DFT results

r2SCAN+rVV10 run on Si(001)(2×1)-H, band of the Si-H stretch of SiH2 bonded to two Si (4 modes per cell) at the reacting site before the step H* + H* → H2(g) (with one atom from each of two neighbouring top atoms that aren't dimerised (SiH-H and SiH-H); each site atom also has an outer H), 2.4 nm² cell finished: ν̃_harm of the band's lowest-wavenumber component = 2160 cm-1, harmonic vibrational frequency of the band's highest mode = 2207 cm-1, harmonic vibrational wavenumber for light polarised along the surface normal = 2189 cm-1, harmonic frequency for in-plane polarization = 2169 cm-1